DFT results

With ωB97M-V/C-PCM//B3LYP-D4, we obtain for the aqueous cleavage of the B-O bond of B(OH)2-OB(OH)2 (a cluster model of B2O3) by water (3 further explicit waters, in pure water, associative path) (remark: this method missed its lab check; in ωB97M-V/SMD it lies below a neighboring minimum, so is no barrier from that side) a ΔG‡(TS2, H transfer) measured from the separated reactants at 25 °C of 42.0 kJ/mol and a ΔG(TS3, H transfer) vs. separated reactants at 25 °C of 48.6 kJ/mol.